Computed values

crystal	space group	case	method	energy difference ΔE with respect to the unstrained lattice [meV/atom]	average of the two in-plane principal stresses (tension taken as positive) [GPa]
Ge1 O4 Sn1	Cmmm	+2% equibiaxial strain in (001)	rigid-ion Morse (force field)	12.01	8.737